Calculated properties

crystal, space group, functional, result
tetragonal CrRh9Pt2, "P4/mmm, no. 123", r2SCAN, nearest-neighbour Cr–Rh distance 2.66 Å; minimum Rh–Rh interatomic distance 2.66 Å; nearest-neighbour Rh–Pt distance 2.69 Å
monoclinic NiP2, "C2/c, no. 15", r2SCAN, elastic constant C46 -40.0 GPa
orthorhombic PbGa2Br4, "Cmmm, no. 65", r2SCAN+rVV10, hull distance 124 meV atom⁻¹; cohesion energy 2.85 eV/atom; theoretical density 4.74 g/cm^3; formation energy with SOC -0.647 eV/atom
Sr2Pt3Ga4Al, P-4m2, r2SCAN, ε2 at 3 eV excluding the intraband (Drude) term 6.7; ε2 at 5 eV excluding the intraband (Drude) term 5.9
NiRuZnGa, F-43m, r2SCAN, elastic constant C11 273 GPa; elastic constant C12 160 GPa; elastic constant C44 111 GPa
monoclinic Pd3Pt2Zn2, "C2/m, no. 12", r2SCAN, E_form -0.4 eV/atom
TlMgMnCl6, P-3, r2SCAN+U+rVV10, VB1–VB2 splitting in the spin channel of the VBM 0.00 eV
tetragonal TiNi2Ir, "P4/mmm, no. 123", r2SCAN, real permittivity ε′ at 633 nm 14; imaginary part of the dielectric function at 633 nm 58
Li3Ni2H7, I4/mmm, r2SCAN, avg. Bader charge (Li) 0.89 e; avg. Bader charge (Ni) 0.26 e; avg. Bader charge (H) -0.46 e
monoclinic CsMnP2S7, "C2, no. 5", r2SCAN+rVV10, volume per atom 25 Å³ per atom
Sr4WN4Cl2, P21/m, r2SCAN shifted to the HSE06 gap, absorption threshold for vertical transitions at α = 1 μm⁻¹ 3.89 eV; calculated optical absorption onset relative to Eg 0.67 eV; absorption threshold for vertical transitions at α = 10 μm⁻¹ 4.34 eV; coefficient of direct absorption for 589 nm light 0.00 per μm; photovoltaic efficiency limit of a 0.5 μm film from direct optical transitions 0.6 %
tetragonal Sc2Pt3AuSi4, "P-4m2, no. 115", r2SCAN, avg. Bader charge (Sc) 1.67 e; avg. Bader charge (Pt) -2.22 e; avg. Bader charge (Au) -1.02 e; avg. Bader charge (Si) 1.09 e
KNa4F5, C2/m, r2SCAN shifted to the HSE06 gap, absorption threshold for vertical transitions at α = 1 μm⁻¹ 8.42 eV; calculated optical absorption onset relative to Eg 0.01 eV; absorption threshold for vertical transitions at α = 10 μm⁻¹ 8.86 eV; coefficient of direct absorption for 589 nm light 0.00 per μm; photovoltaic efficiency limit of a 0.5 μm film from direct optical transitions 0.0 %
orthorhombic ZrNiBi, "Pmma, no. 51", r2SCAN+rVV10, E_form -0.4 eV/atom
rhombohedral Ni17S18, "R-3m, no. 166", r2SCAN, DOS(EF) 0.35 per eV per atom
Cu6OF11, P1, r2SCAN, nearest-neighbour Cu–O distance 1.82 Å; nearest-neighbour Cu–F distance 1.90 Å
trigonal RbK2Tb(PO4)2, "P-3m1, no. 164", r2SCAN shifted to the HSE06 gap, static refractive index n(0) 1.61; electronic dielectric constant 2.60; optical constant n at 589 nm 1.63; Δn (long-wavelength limit) 0.003; double refraction for 589 nm light 0.003; Abbe coefficient 67
SrAl2Te4, P4/nbm, HSE06, "calculated smallest direct band-gap energy Eg,dir 2.16 eV; calculated band gap with SOC 1.93 eV; calculated min. direct gap (incl. SOC) 1.93 eV"
NaAgMn2Br6, R3, r2SCAN+U+rVV10 shifted to the HSE06 gap, static refractive index n(0) 1.95; electronic dielectric constant 3.80; optical constant n at 589 nm 2.00; Δn (long-wavelength limit) 0.014; double refraction for 589 nm light 0.015; Abbe coefficient 26
monoclinic LaTa2O5N, "P2_1, no. 4", HSE06, calculated energy gap 3.7 eV
olivine-type NaLuGeO4, -, r2SCAN, conduction-band density-of-states effective mass 0.42 m₀; NC (300 K) 6.9e+18 cm⁻³; energy difference between the first and second conduction bands 1.24 eV; effective mass (holes) 4.3 m₀; density-of-states mass md* for holes 5.8 m₀; hole effective density of states (Nv) at 300 K 3.5e+20 cm⁻³
hexagonal LaIr6Ge4, "P-6m2, no. 187", r2SCAN, N(EF) with SOC 0.34 per eV per atom
trigonal CuMnPtO6, "P-31c, no. 163", r2SCAN, magnetisation μ0M 0.39 T; spin polarization of the density of states at the Fermi level -95 %
orthorhombic ordered TaW0.25Mo0.75, "Pmmm, no. 47", r2SCAN, ε2 at 3 eV excluding the intraband (Drude) term 19; ε2 at 5 eV excluding the intraband (Drude) term 19